At the hybrid DFT (HSE06) level, the Rh_i defect in alpha-Al2O3 (space group R-3c) (net spin 0 μB at charge -1 and 1 μB at charge -2) (remark: the same atoms are lower as another defect; such values missed their lab check) shows a relaxation energy (charge -1, from the geometry of charge -2) of 1.67 eV, a Huang Rhys factor (charge -1, from the geometry of charge -2) of 45, an effective phonon energy (charge -1, along the -1/-2 configuration coordinate) of 31 meV, an effective phonon energy (charge -2, along the -1/-2 configuration coordinate) of 34 meV and an emission width at 0 K (hole capture at charge -2) of 0.64 eV.
According to DFT (r2SCAN), an O atom (bonded to 1 Ga and 3 Zn; 3.26 Å from the defect) at an O vacancy holding one H (charge -1; as H on metal; the missing O was bonded to 2 In and 1 Zn; nearest metals Zn at 1.4 Å, Ga at 1.5 Å, In at 2.4 Å, Zn at 2.9 Å and Zn at 3.5 Å) in non-crystalline InGaZnO4 formed by cooling at 3 kelvin per picosecond (remark: such values missed their lab check; a learned potential made the glass; metals trap two of the electrons, and in HSE06 such forms are almost never as stable as charge +1; the sign means little, as η is near 1) has a quadrupole coupling C_Q of ¹⁷O of -2.50 MHz and a field-gradient asymmetry η of 0.90.
According to transition-state theory on r2SCAN+rVV10, the reaction OH* + Hacac → acac* + H2O (Hacac = acetylacetone (enol)) on amorphous Ta2O5 with 4.7×10¹⁴ OH/cm² (1.27 nm² cell, gas at 10 Pa) (remark: this method missed its lab check on sticking probabilities; one patch of a glass that a learned potential made; the slab has a lower form) has a log10 of the net rate per site in s⁻¹, ignoring competing reactions (150 °C) of 4.4, a log10 of the net rate per site in s⁻¹, ignoring competing reactions (250 °C) of 4.4, a log10 of the net rate per site in s⁻¹, ignoring competing reactions (350 °C) of 4.3 and a log10 of the net rate per site in s⁻¹, ignoring competing reactions (450 °C) of 4.2.
At the rev-vdW-DF2//r2SCAN+rVV10 level, the reaction N-H* + MoF6 → N-MoF5* + HF on AlN(0001), with NH2 on three in four of the top Al atoms and NH3 on the rest (1.00 nm² cell) (remark: not checked against measurements; other bonds change too; the polar slab has an unscreened field) shows a reaction energy (from the separated reactants to the adsorbed products) of -1.35 eV, a reaction energy (from the separated reactants to the separated products) of -0.79 eV and a desorption energy of the gaseous product of 0.56 eV.
According to RPBE, diffusion of the W vacancy along the coincidence interface of tetragonal WSi2(110) with Ti-terminated TiN(111) (matched at 4:9 surface cells, rotated by 0.2°, TiN strained by 1.2% and 0.4%) (remark: the same calculation in r2SCAN missed its lab check; an idealized interface) has a migration barrier (along [-111]) of 3.89 eV, a migration barrier (in the plane, perpendicular to [-111]) of 3.89 eV, a migration barrier in the easiest direction minus the bulk's of -1.85 eV and a migration barrier in the easiest direction minus the bulk's, plus the segregation energy of -3.42 eV.
At the PBEsol ΔSCF on r2SCAN+rVV10 geometries level, a surface Mo atom (bonded to 10 Mo, and to C of the adsorbate; level with the adsorbate-free surface's top heavy atom; one of 2 alike) beside the adsorbed product of the step ZnEt2 → ZnEt* + Et* on pristine molybdenum (110) substrate (coverage 0.89 per nm²) (remark: its lab check passed, but had no case like this; the product may have lower forms) shows a core-level Mo 3d5/2 binding energy (from the Fermi level, calibrated to one measured line) of 227.73 eV and a core-level Mo 3d5/2 binding-energy shift (relative to the substrate's own line) of -0.16 eV.
According to r2SCAN+rVV10, polar orthorhombic ZrO2 (space group 29) with a cation-site Ge fraction of 6.25% ((001) film at +1% biaxial strain, one quasi-random Zr30Ge2O64 cell, single domain, axis 1 the long one and 3 along the polarization as counted from fluorite) (remark: not checked against measurements) has an elastic constant C11 of 263 GPa, an elastic constant C22 of 362 GPa, an elastic constant C33 of 364 GPa, an elastic constant C23 of 126 GPa, an elastic constant C13 of 83 GPa and an elastic constant C12 of 95 GPa.
At the r2SCAN+rVV10 level, the reaction GeH2(g) → GeH2* (addition to dangling bonds; the Ge atom bridges the two sites) at the two atoms of one dimer (bare Si and bare Si) on otherwise Cl-terminated Si(001)-(2×1) (2.36 nm² cell) (remark: this method missed its lab check on barriers; no saddle was found) shows an activation barrier (from the start of the path) of 0.00 eV.